[r2SCAN meta-GGA] SmCdGa [P-62m], (21-31) surface: surface energy = 1.2 J/m2
[r2SCAN meta-GGA] hexagonal Ho₂In [P6₃/mmc], (112̄0)-oriented surface: surface energy = 1.0 J/m2
[r2SCAN meta-GGA] tetragonal Ag₂MgPd₅ [I4/mmm], (112)-oriented surface: surface energy = 1.4 J/m2
[r2SCAN+rVV10] triclinic Ag₄Se₂Te [P1], (101̄)-oriented surface: surface energy = 0.5 J/m2
[r2SCAN meta-GGA] Cu8Sn [I4/mmm], (211) surface: surface energy = 1.4 J/m2
[r2SCAN+rVV10] orthorhombic GaRb₃Sb₂ [Ibam], (031)-oriented surface: surface energy = 0.3 J/m2
[r2SCAN meta-GGA] rhombohedral Ge₆₄Pt [R3̄m], (0001)-oriented surface: surface energy = 1.1 J/m2
[r2SCAN meta-GGA] HfTiW4 [F-43m], (211) surface: surface energy = 3.3 J/m2
[GGA-PBEsol] hexagonal N₂Sc₃Si [P6₃/mmc], (101̄1)-oriented surface: surface energy = 1.7 J/m2
[r2SCAN meta-GGA] eta-MgZn₂ [P6₃/mmc], (101̄3)-oriented surface: surface energy = 1.0 J/m2
[RPBE] triclinic Ge₂Pd₁₃ [P1̄], (12̄1)-oriented surface: surface energy = 1.0 J/m2
[r2SCAN meta-GGA] cubic W₃₁Zn [Fm3̄m], (331)-oriented surface: surface energy = 3.7 J/m2